Computed values

In2Ir in C2/m, +4.5% biaxial strain in the (001) plane, other dimensions held
functional: r2SCAN+SOC
near-Fermi-level density of states (DOS, window half-width ≈ 0.2 eV): 0.497 states/eV per atom

Cu3Au2Sn in C2/m, -2% biaxial strain in the (010) plane
functional: DFT-PBEsol
near-Fermi-level density of states (DOS, window half-width ≈ 0.2 eV): 0.310 states/eV per atom
strain-induced change in total energy: 1.999 meV/atom
mean in-plane stress σ∥ (positive = tensile): -0.947 GPa